When Li2CdSnS4 (Pmn21) is calculated with PBEsol, the enthalpy of formation is -0.88 eV per atom.
We ran WC on Si substituting for Ga (next to 1 N) in Ga2NP (P3m1) (5.56% Si) and found that its density of states within about 0.4 eV of the Fermi energy is 0.061 states/eV per atom.
When rhombohedral ordered AlP₀.₇₅As₀.₂₅ (R3m) is calculated with PBE0@PBE, the calculated widest DOS gap near the Fermi level E_F is 2.683 eV and the calculated highest occupied to lowest unoccupied eigenvalue gap is 2.683 eV.
We ran PBE on the (1 0 0) orthorhombic Fe₃Co₂Pd surface (Cmmm) (slab thickness = 6.0 Å) and found that its work function φ is 4.73 eV.
When orthorhombic Ti₂NbN₃ (Immm) is calculated with MACE-MPA-0 (machine-learned potential), the minimum optical phonon frequency ω_min at the Γ point (imaginary modes negative) is 109.4 1/cm.
We ran PBE+D3(BJ) on a freestanding sheet of trigonal ZrSSe (P3m1) (3-layer) (remark: doubtful) and found that its ionisation energy is 5.71 eV.
We ran PBE on Ba2TiSnO6 (Fm-3m) (remark: doubtful: it includes the strain energy of another functional's geometry) and found that its excess enthalpy over a mechanical mixture of R3m BaTiO₃ and R3m BaSnO₃ is -4.860 meV atom⁻¹.
We ran r2SCAN on rhombohedral CoNiSi₄ (R3̄m) and found that its lattice parameter a is 3.770 Å and its cell length c is 18.48 Å.
We ran HSE06 on the (0 1 0) monoclinic ordered NbAs₁.₅P₀.₅ surface (Cm) (slab thickness = 5.0 Å) and found that its work function φ is 4.41 eV.
In experiments on bulk CdTe (F-43m), the band gap is 1.44 eV (298 K). We ran HSE06@PBE on the (1 1 0) cubic CdTe surface (slab thickness = 9.4 Å) and found that its calculated E_gap is 2.04 eV.
We ran r2SCAN on the (11-20) surface of Na2PdC2 (P-3m1) (4.5 Å film) and found that its conduction band minimum below the vacuum level is 1.75 eV.
When a neutral Bi vacancy (V_Bi) in tetragonal BiF₅ (I4/m) (24-atom host supercell) is calculated with PBE+D3(BJ), the net μ_spin per cell is 1 Bohr magnetons and the maximum local spin moment is 0.145 Bohr magnetons.
When neutral Mo on the Te site (Mo_Te) in hexagonal MoSeTe (P6₃mc) (24-atom supercell, referenced to the pure elements) is calculated with rev-vdW-DF2, the formation enthalpy is 4.17 eV.
We ran PBE on the (0 1 0) monoclinic ordered Sb₂Se₁.₅Te₁.₅ surface (C2/m) (slab thickness = 4.1 Å) and found that its surface energy γ is 0.11 J m-2.
We ran PBE+D4 on a freestanding sheet of monoclinic Bi₃SbTe₆ (Cm) (2-layer) (remark: doubtful) and found that its ionisation energy is 4.93 eV.
Measurements on Si0.5Ge0.5 (alloy, amorphous) find an optical gap of 1.43 eV (film, hydrogenated a-Si,Ge:H, about 50 at.% Ge, magnetron sputtered, Tauc plot). When neutral Ge on the Si site (Ge_Si) (site 6 of 6) in triclinic ordered Si₀.₅Ge₀.₅ (P1) (48-atom host supercell) is calculated with HSE06@PBE, the calculated widest DOS gap near the Fermi level E_F is 1.184 eV and the calculated highest occupied to lowest unoccupied eigenvalue gap is 1.184 eV.